First-principles data

Calculations on VRh2 (I4/mmm) with GGA-PBEsol yield a ΔEf of -0.30 eV per atom.